First-principles data

r2SCAN molecular dynamics gives the recoil ejection of O from the surface of fluorinated monoclinic HfO2(-111) surface with 18.3 F atoms per nm² (kick 50° from the outward normal at a random open azimuth to the O atom, which has 3 O-Hf bonds to the surface and lies 1.84 Å below the highest atom, 1.31 nm² cell at 0 K, one trajectory after a recoil of 14.48 eV) an atomic-sphere-projected spin magnetic moment of the oxygen at 6.29 fs into the trajectory of 0.00 Bohr magnetons, an atomic-sphere-projected spin magnetic moment of the oxygen at 12.75 fs into the trajectory of 0.00 Bohr magnetons, an atomic-sphere-projected spin magnetic moment of the oxygen at 20.53 fs into the trajectory of 0.67 Bohr magnetons, an atomic-sphere-projected spin magnetic moment of the oxygen at 30.8 fs into the trajectory of 1.16 Bohr magnetons, an atomic-sphere-projected spin magnetic moment of the oxygen at 41.67 fs into the trajectory of 1.33 Bohr magnetons and an atomic-sphere-projected spin magnetic moment of the oxygen at 54.49 fs into the trajectory of 1.46 Bohr magnetons.